With r2SCAN+U, we obtain for triclinic LiNpO$_{2}$(PO$_{4}$) (P$\bar{1}$, triclinic) a minimum phosphorus–oxygen bond distance d$_{min}$ of 1.52 Å, a minimum neptunium–oxygen bond distance d$_{min}$ of 1.76 Å and a minimum lithium–oxygen bond distance d$_{min}$ of 2.01 Å.